DFT results

NiSi (Pnma), randomly placed B atoms on Si sites, 3.1 per 100 lattice sites, or 6% of the Si sites; DFT-PBEsol; typical dNN(B–B) 4.54 angstrom; typical distance d(B–Si) to the closest Si atom 2.49 angstrom; typical distance d(B–Ni) to the closest Ni atom 2.08 angstrom; typical dNN(Si–Si) 2.61 angstrom; typical distance d(Si–Ni) to the closest Ni atom 2.26 angstrom; typical dNN(Ni–Ni) 2.62 angstrom